At the r²SCAN molecular dynamics level, the recoil ejection of Cl from the surface of Cl-modified Mo(110) (3.6 Cl nm⁻² added to the bare surface) (0.84 nm² slab at 0 K, outermost Cl launched along the outward normal, 3 bonds to substrate Mo) (remark: not checked against measurements) shows an estimated outward kinetic energy of the ejected Cl atom after a recoil of 4.735 eV of 0.15 eV and an estimated outward kinetic energy of the ejected Cl atom after a recoil of 6.561 eV of 2.01 eV.
According to ωB97M-V/SMD//B3LYP-D4, the second activated complex formed as H₃PO₄ splits the silicon–oxygen bond of SiF₃-OSi(OH)₃ (a cluster mimicking SiO₂) in aqueous solution (3 further explicit waters, etchant at 1 mol/L, associative path; at this point: Si-O forms) has a WBI(Si–O_leaving) of 0.64, a partial charge on the central Si from IAO population analysis of 2.01 e, a partial charge on the leaving oxygen from intrinsic atomic orbital analysis of -1.03 e and a Wiberg bond order of the Si–O bond being formed of 0.07.
At the DFT-LDA level, wurtzite Al0.67Sc0.33N with Ga on 8.33% of the cation sites ((0001) film at 0% biaxial strain, one quasi-random Al28Sc16Ga4N48 cell) (remark: the same calculation in r2SCAN+rVV10 missed its lab check) shows an optical dielectric constant normal to the c-axis of 5.45 and an ion-clamped dielectric constant parallel to c of 5.75.
According to PBEsol on HSE06 geometries, the C–C complex (CO–CO) in low quartz (silica) (charge +1, spin 1/2, about C1 symmetry, nucleus: Si with 3 O at 1.60 to 1.61 Å and 1 C at 1.87 Å, 1.87 Å from the atom with the most spin) (remark: this charge is never the stable one) has a Voronoi spin population of the atom of 0.029 electrons.